compound; symmetry; system; theory; remark; result
α-Al2O3; R-3c, rhombohedral; N_O–N_O, minimum-energy configuration at every charge state; DD-r2SCAN; not checked against measurements; "relaxation volume of the defect with charge +2, electron chemical potential at the VBM 8.0 Å³; relaxation volume of the defect with charge +2, electron chemical potential at the CBM 24.1 Å³"
wurtzite GaN; P63mc, hexagonal; O_N–H_i, minimum-energy configuration at every charge state; DD-r2SCAN; not checked against measurements; "relaxation volume ΔV_rel of the 0 charge state 3.6 Å³; dE_f/dε for biaxial strain in the (001) plane, tension positive, q = 0 -44 meV/%; strain derivative of the defect formation energy for uniaxial stress along [100] (tensile strain positive), charge state 0, minimum over defect orientations -24 meV/%; highest slope of formation energy vs. tensile strain among defect orientations, uniaxial stress along [100], charge 0 3 meV/%"
monoclinic ZrO2; -; Li_Zr defect, minimum-energy configuration at every charge state; DD-r2SCAN; not checked against measurements; "relaxation volume of the defect with charge -3, electron chemical potential at the VBM 6.9 Å³; relaxation volume of the defect with charge -3, electron chemical potential at the CBM 5.9 Å³; gradient of formation energy against tensile biaxial strain, (001) plane, charge -3, p-type limit (EF at VBM) -156 meV/%; strain derivative of the defect formation energy under uniaxial tension along [100], charge state -3, Fermi level at the VBM -148 meV/%"
4H-SiC; P63mc, hexagonal; As_Si–O_i, minimum-energy configuration at every charge state; HSE06 hybrid DFT; not checked against measurements; "relaxation volume of the defect with charge +1, electron chemical potential at the VBM 11.8 Å³; relaxation volume of the defect with charge +1, electron chemical potential at the CBM 12.2 Å³; gradient of formation energy against tensile biaxial strain, (001) plane, charge +1, p-type limit (EF at VBM) -129 meV/%; dE_f/dε for uniaxial stress ∥ [100] (ε > 0 in tension, q = +1, EF = E_VBM, min. over orientations) -67 meV/%; max ∂E_form/∂ε for [100] uniaxial stress, tension positive, maximum taken over orientations, charge state q = +1, εF = VBM -19 meV/%"
Ni; Fm-3m; Mg on Ni's site; RPBE; this method missed its lab check; "trace of the relaxation volume tensor 4.9 Å³; dE_f/dε for biaxial strain in the (111) plane, tension positive -78 meV/%; dE_f/dε (uniaxial stress ∥ [100], tensile ε > 0) -16 meV/%"
InGaZnO4; P2/m; F on O's site next to interstitial F, with its cations ordered, in its lowest form at each charge; DD-r2SCAN; not checked against measurements; "relaxation volume ΔV_rel of the 0 charge state 10.0 Å³; dE_f/dε for biaxial strain in the (001) plane, tension positive, q = 0 -236 meV/%; ∂E_form/∂ε for [100] uniaxial loading with free lateral relaxation, tensile strain positive, charge 0 -57 meV/%"
Hf2Si; I4/mcm, tetragonal; O_i defect; r2SCAN meta-GGA; -; "relaxation volume in a 192-site supercell 8.6 Å³; nearest defect atom–Hf distance 2.05 angstrom"
wurtzite AlN; -; Co_Al defect, minimum-energy configuration at every charge state; HSE06 hybrid DFT; not checked against measurements; "relaxation volume ΔV_rel of the 0 charge state 1.9 Å³; dE_f/dε for biaxial strain in the (001) plane, tension positive, q = 0 -38 meV/%; strain derivative of the defect formation energy for uniaxial stress along [100] (tensile strain positive), charge state 0, minimum over defect orientations -17 meV/%; highest slope of formation energy vs. tensile strain among defect orientations, uniaxial stress along [100], charge 0 -6 meV/%"
Ru; P63/mmc, hexagonal; Nb_Ru defect; r2SCAN meta-GGA; -; "relaxation volume in a 216-site supercell 4.3 Å³; nearest defect atom–Ru distance 2.68 angstrom; Bader charge of the Nb defect atom 1.31 e"
diamond-cubic Ge; Fd-3m; interstitial S, in the lowest form on its migration path; r2SCAN meta-GGA; this method missed its lab check; relaxation volume ΔV_rel of the 0 charge state 24.7 Å³
bcc Nb; -; W_Nb–V_Nb, most stable configuration on the diffusion path; RPBE; "a rival form or path lies close; the same calculation in PBEsol missed its lab check"; trace of the relaxation volume tensor -10.2 Å³
Mo; Im-3m, cubic; Re_Mo–V_Mo, most stable configuration on the diffusion path; r2SCAN meta-GGA; "a rival form or path lies close; the same calculation in PBEsol missed its lab check"; trace of the relaxation volume tensor -6.6 Å³